DFT results

- CdLa₂MnO₆ in R3, #146, 57% unlike-species pairs, R3 ordering: AM05 (remark: doubtful: it includes the strain energy of another functional's geometry) ΔE vs. R3̄ order 66.30 meV atom⁻¹